Bi2Ge3O9 in P63/m, Si substituting for O (next to 1 Ge), 1 in 18 | r²SCAN0 | calculated largest gap near E_F: 3.120 eV | calculated energy separation between the highest filled and lowest empty states: 3.120 eV
Cu2CdSnTe4 in I-42m, Ag substituting for Cu, 1 in 8 | revPBE0 (remark: doubtful) | calculated largest gap near E_F: 1.256 eV
HgZn2S3 in R3, neutral Hg vacancy (site 1 of 2), 24-atom cell | hybrid DFT (HSE06) (remark: doubtful: the run may have ended in a false, metastable or unconverged electronic or spin state) | calculated largest gap near E_F: 1.913 eV
Na2SrO2 in #164 | DSH | calculated largest gap near E_F: 6.070 eV | calculated energy separation between the highest filled and lowest empty states: 6.070 eV